Computed values

crystal, symmetry, functional, remark, magnetization M [μB/atom]
TiGa₂BaO₆, "P3m1, trigonal", DFT (r2SCAN), -, 0.0
ZnMnSb, "P2₁/m, monoclinic", r2SCAN+rVV10, -, 0.0
Y₂Sr₂Se₅, "Pnma, orthorhombic", DFT (r2SCAN), -, 0.0
Pt2SnVSe6, Pnnm, r2SCAN+rVV10, the magnetic order is undecided, 0.1
Si₃O₆Br, "C2/m, monoclinic", DFT (r2SCAN), -, 0.0
VCu₂S₂, "P3̄m1, trigonal", r2SCAN+rVV10, -, 0.0
MgAg₄CaO₄, "P1̄, triclinic", DFT (r2SCAN), the magnetic order is undecided, 0.0
WNbInN₄, "Cc, monoclinic", DFT (r2SCAN), -, 0.0